Calculated properties

Compound, Space group, System, Method, Result
Ga2TeSe, R3m, -, PET-OMAD-S+D3(BJ) (machine-learned potential), lowest optical phonon frequency at Γ (imaginary shown as negative) 48.73 cm-1
LuCo2GeSi, I4mm, -, MACE-MPA-0 (machine-learned potential), lowest optical phonon frequency at Γ (imaginary shown as negative) 96.52 cm-1
LaScSi2O7, C2, -, MACE-MPA-0+D3(BJ) (machine-learned potential), lowest optical phonon frequency at Γ (imaginary shown as negative) 79.87 cm-1
InAl2P2Sb, P3m1, with the lattice vectors of InAl2P2As, PET-MAD-S 1.6 (machine-learned potential), lowest optical phonon frequency at Γ (imaginary shown as negative) 34.37 cm-1
MgZnO2, P-6m2, -, DFT (PBEsol), lowest optical phonon frequency at Γ (imaginary shown as negative) 197.2 cm-1; ⟨ε∞⟩ 3.918; mean long-wavelength refractive index 1.979
In2PAs, P-4m2, "(110) biaxial strain, ε = +1%", DFT (PBE), lowest optical phonon frequency at Γ (imaginary shown as negative) 56.69 cm-1
Ta2NbVGe2, P3m1, -, PET-OMat-S (machine-learned potential), lowest optical phonon frequency at Γ (imaginary shown as negative) -66.47 cm-1
KTlTe, Pnma, -, DFT (PBEsol), lowest optical phonon frequency at Γ (imaginary shown as negative) 13.21 cm-1
WMo3N4, P2/m, -, DFT (PBEsol), lowest optical phonon frequency at Γ (imaginary shown as negative) -148.8 cm-1
Te-I, -, -, PBE+D3, lowest optical phonon frequency at Γ (imaginary shown as negative) 78.72 cm-1
B3As2Sb, P3m1, -1.6% [0001] uniaxial strain, DFT (PBEsol), lowest optical phonon frequency at Γ (imaginary shown as negative) 96.76 cm-1; ⟨ε∞⟩ 10.47; mean long-wavelength refractive index 3.236
GaTe, -, sheet, CHGNet 0.3.0+D3(BJ) (machine-learned potential), lowest optical phonon frequency at Γ (imaginary shown as negative) -32.70 cm-1
chalcopyrite AgAlSe2, I-42d, on the lattice of AgGaSe2, DFT (r2SCAN), lowest optical phonon frequency at Γ (imaginary shown as negative) 29.76 cm-1
K2PbAs2, Ibam, -, DFT (r2SCAN), lowest optical phonon frequency at Γ (imaginary shown as negative) 32.46 cm-1
ZrCo2, Fd-3m, -, DFT (PBEsol), lowest optical phonon frequency at Γ (imaginary shown as negative) 106.0 cm-1
PtCuAl, P3m1, at p = 9 GPa, DFT (PBEsol), lowest optical phonon frequency at Γ (imaginary shown as negative) 94.36 cm-1
PbSi4CGe4, R3m, -, PET-MAD-S 1.6 (machine-learned potential), lowest optical phonon frequency at Γ (imaginary shown as negative) 24.76 cm-1
Ge5Si, P3m1, -, GFN1-xTB (tight binding), lowest optical phonon frequency at Γ (imaginary shown as negative) 48.45 cm-1
Pd3Cu3Sb2, Pmm2, -, PET-OMat-S (machine-learned potential), lowest optical phonon frequency at Γ (imaginary shown as negative) 53.81 cm-1
LuTiAl2O6, P4/mmm, -, SevenNet-0 (machine-learned potential), lowest optical phonon frequency at Γ (imaginary shown as negative) -362.2 cm-1
Pb4C3Ge, P-43m, -, DFT-LDA, lowest optical phonon frequency at Γ (imaginary shown as negative) 67.94 cm-1
GaAlP2, R3m, on the lattice of GaAlAs2, SevenNet-0 (machine-learned potential), lowest optical phonon frequency at Γ (imaginary shown as negative) 113.7 cm-1
Al2AsSb, R3m, shear strain of +3.6% between the [0001] and [1-100] directions, PET-OMat-S (machine-learned potential), lowest optical phonon frequency at Γ (imaginary shown as negative) 58.14 cm-1
GaY2N3, P3m1, -, PET-OMAD-S (machine-learned potential), lowest optical phonon frequency at Γ (imaginary shown as negative) 54.87 cm-1